Simulation summary

With WC, we obtain for A15 Ta3Au (-0.75% (001) biaxial strain) a DOS within ~0.2 eV of E_F of 1.371 states/eV per atom.
With RPBE, we obtain for V2CP [P4/mmm] a DOS within ~0.2 eV of E_F of 0.790 states/eV per atom and a Fermi-surface average of v_F of 4.041 10⁵ m/s.
With PBE+rVV10L, we obtain for NiAs-type MnTe (-3% (0001) biaxial strain) (remark: doubtful) a DOS within ~0.2 eV of E_F of 0.190 states/eV per atom.
With revPBE, we obtain for NbCo2 [Fd-3m] (+1% biaxial strain parallel to (111), zero out-of-plane strain) a DOS within ~0.2 eV of E_F of 1.607 states/eV per atom.
With DFT (PBE), we obtain for YIrC2 [Amm2] (same cell size and shape as YCoC2) a DOS within ~0.2 eV of E_F of 0.319 states/eV per atom and a Fermi-surface average of v_F of 4.087 10⁵ m/s.
Calculations on InAlPSb [R3m] with rVV10 yield a DOS within ~0.2 eV of E_F of 0.073 states/eV per atom.
With DFT (PBE), we obtain for PtAgCu3 [R3m] a DOS within ~0.2 eV of E_F of 0.337 states/eV per atom.
Calculations on W3Mo2 [Fmmm] with revPBE yield a DOS within ~0.2 eV of E_F of 0.530 states/eV per atom.
With rVV10, we obtain for Be2Hf2AlSb [P-6m2] (+0.8% (0001) biaxial strain) a DOS within ~0.2 eV of E_F of 0.174 states/eV per atom.
With DFT (r2SCAN), we obtain for cubic SrRuO3 [Pm-3m] (under an applied pressure of 7.5 GPa) a DOS within ~0.2 eV of E_F of 0.231 states/eV per atom, a spin polarisation in the vicinity of the Fermi level of -64.87 % and a highest spin moment of any atom of 1.436 Bohr magnetons. Experiment gives SrRuO3 (perovskite, Pnma) at ambient pressure an ordered moment of 1.4 μB (for Ru, neutron diffraction).
With DFT (LDA), we obtain for IrPdGeSi [Pm] (-2.4% (100) biaxial strain) a DOS within ~0.2 eV of E_F of 0.233 states/eV per atom and a half-trace of the in-plane stress tensor (compression negative) of -7.480 GPa.
With WC, we obtain for MnNi2 [P-3m1] a DOS within ~0.2 eV of E_F of 1.629 states/eV per atom and a Fermi-surface average of v_F of 2.656 10⁵ m/s.
Calculations on VSnS4 [Cmmm] (under an applied pressure of 0.5 GPa) with AM05 yield a DOS within ~0.2 eV of E_F of 0.456 states/eV per atom, a spin polarisation in the vicinity of the Fermi level of 60.17 % and a highest spin moment of any atom of 1.165 Bohr magnetons.
Calculations on PbGe2C [P3m1] with rev-vdW-DF2 yield a DOS within ~0.2 eV of E_F of 0.510 states/eV per atom.
Calculations on Y2AuCuSb4 [P-4m2] (+3% (001) biaxial strain) with DFT (PBEsol) yield a DOS within ~0.2 eV of E_F of 0.327 states/eV per atom, an energy relative to the unstrained structure of 12.74 meV atom⁻¹ and a half-trace of the in-plane stress tensor (compression negative) of 3.055 GPa.
With WC, we obtain for MoVTe4 [P-6m2] a DOS within ~0.2 eV of E_F of 0.224 states/eV per atom, a spin polarisation in the vicinity of the Fermi level of -32.65 % and a highest spin moment of any atom of 1.077 Bohr magnetons.
With vdW-DF-cx, we obtain for Ni3ISn2N [R3m] (-0.5% uniaxial strain parallel to [1-100]) a DOS within ~0.2 eV of E_F of 0.467 states/eV per atom.
With r2SCAN+SOC, we obtain for VRuN [I-4m2] a DOS within ~0.2 eV of E_F of 0.789 states/eV per atom.
With PBE+D3, we obtain for InTe [Fm-3m] a DOS within ~0.2 eV of E_F of 0.468 states/eV per atom and a Fermi-surface average of v_F of 9.989 10⁵ m/s.
Calculations on Hf3Bi [P6_3/mmc] with DFT (PBEsol) yield a DOS within ~0.2 eV of E_F of 1.220 states/eV per atom.
With DFT (PBE), we obtain for Pd3Ru3GeSi2 [P-6] a DOS within ~0.2 eV of E_F of 0.880 states/eV per atom, a spin polarisation in the vicinity of the Fermi level of -1.06 % and a highest spin moment of any atom of 0.266 Bohr magnetons.
Calculations on InBiOTe [P4/nmm] (same cell size and shape as AgBiOTe) with PBE+D4 yield a DOS within ~0.2 eV of E_F of 0.455 states/eV per atom.
Calculations on NbC [F-43m] with revPBE yield a DOS within ~0.2 eV of E_F of 0.487 states/eV per atom and a Fermi-surface average of v_F of 5.419 10⁵ m/s.
Calculations on NiFe [C2/m] (+1.5% (100) biaxial strain) with DFT (LDA) yield a DOS within ~0.2 eV of E_F of 0.898 states/eV per atom, a Fermi-surface average of v_F of 2.949 10⁵ m/s, a spin polarisation in the vicinity of the Fermi level of -62.32 % and a highest spin moment of any atom of 2.650 Bohr magnetons. As measured, unstrained Fe0.5Ni0.5 (alloy, Fm-3m) has an ordered moment of 2.54 μB (single crystal, for Fe, 300 K, disordered, neutron scattering).
With RPBE, we obtain for Au2In2SnSb [P-4m2] a DOS within ~0.2 eV of E_F of 0.417 states/eV per atom.
Calculations on CoAl [R-3m] (+1% (0001) biaxial strain) with r2SCAN+rVV10 yield a DOS within ~0.2 eV of E_F of 0.626 states/eV per atom, a Fermi-surface average of v_F of 3.536 10⁵ m/s, a spin polarisation in the vicinity of the Fermi level of -48.83 % and a highest spin moment of any atom of 1.792 Bohr magnetons.
Calculations on Ni2Cu3Al5 [P4/mmm] ([001], [100] shear strain component = +1.5%) with DFT (LDA) yield a DOS within ~0.2 eV of E_F of 0.211 states/eV per atom, an energy relative to the unstrained structure of 1.007 meV atom⁻¹ and a shear stress of 1.814 GPa.
Calculations on PtNi3SiGe3 [Pm] (-1.6% (001) biaxial strain) with DFT (PBEsol) yield a DOS within ~0.2 eV of E_F of 0.343 states/eV per atom, an energy relative to the unstrained structure of 6.019 meV atom⁻¹ and a half-trace of the in-plane stress tensor (compression negative) of -4.314 GPa.
With DFT (PBE), we obtain for Ge3C2 [Cm] (+1.5% biaxial strain parallel to (001), zero out-of-plane strain) a DOS within ~0.2 eV of E_F of 0.226 states/eV per atom, an energy relative to the unstrained structure of 3.177 meV atom⁻¹ and a half-trace of the in-plane stress tensor (compression negative) of 2.700 GPa.
Calculations on HoAgSe2 [I41/amd] with RPBE+D3+U (remark: doubtful) yield a DOS within ~0.2 eV of E_F of 1.279 states/eV per atom and a spin polarisation in the vicinity of the Fermi level of -81.89 %.
Calculations on GeSn4C5 [R3m] with r2SCAN+rVV10 yield a DOS within ~0.2 eV of E_F of 0.338 states/eV per atom.
With r2SCAN+rVV10, we obtain for TiMoS4 [Pm] a DOS within ~0.2 eV of E_F of 0.519 states/eV per atom.